1. SiH<sub>3</sub>Br* → SiH<sub>3</sub>* + Br* on the Sc/Si-terminated ScSi(010) surface (lattice constants c < a < b): rev-vdW-DF2 (remark: the saddle has no imaginary mode on a rigid slab; it probably has a faster way to split; the saddle is mainly another motion than the bond's breaking) length of the breaking Si-Br bond in the transition state 2.57 Å, net Bader charge of the adsorbate at the transition state -1.22 e, ZPE correction to the forward barrier 0.00 eV
2. elementary step *SiBr<sub>3</sub>I → *SiBr<sub>2</sub>I + *Br on tetragonal-phase MoSi<sub>2</sub>(110) with mixed Mo/Si termination: rev-vdW-DF2 (remark: the barrier may be too low, as DFT didn't follow the whole path) length of the breaking Si-Br bond in the transition state 3.84 Å, imaginary frequency of the transition state (magnitude, rigid slab) 29 cm^-1, net Bader charge of the adsorbate at the transition state -0.86 e, ZPE correction to the forward barrier 0.00 eV